First-principles data

PBE gives rhombohedral SnSi4Ge5 in R3m, #160 (uniaxially strained by +1.6% along [0001]) an average DOS within approximately ±0.2 eV of the Fermi level of 0.078 states/eV per atom. LAK predicts that rhombohedral WNiSi4 in R-3m, #166 (at p = 2.5 GPa) (remark: doubtful) has an average DOS within approximately ±0.2 eV of the Fermi level of 0.133 states/eV per atom. PBEsol predicts that hexagonal MoPt in P-6m2, #187 (at p = 8 GPa) has an average DOS within approximately ±0.2 eV of the Fermi level of 0.729 states/eV per atom and a ⟨v_F⟩ of 5.868 10⁵ m/s. PBEsol gives a sheet of ZrSnSe2Te2 an average DOS within approximately ±0.2 eV of the Fermi level of 0.284 states/eV per atom. RPBE gives fluorite-type PtSn2 in Fm-3m an average DOS within approximately ±0.2 eV of the Fermi level of 0.366 states/eV per atom and a ⟨v_F⟩ of 8.914 10⁵ m/s. LAK gives trigonal RuZr2N3 in P-3m1, #164 (in the TiZr2N3 lattice) an average DOS within approximately ±0.2 eV of the Fermi level of 0.292 states/eV per atom. PBEsol gives Li2TlPb in Fm-3m (on the lattice of Li2CdPb) (remark: doubtful) an average DOS within approximately ±0.2 eV of the Fermi level of 0.372 states/eV per atom and a ⟨v_F⟩ of 11.52 10⁵ m/s. r²SCAN predicts that 3R-CaGe2 has an average DOS within approximately ±0.2 eV of the Fermi level of 0.134 states/eV per atom.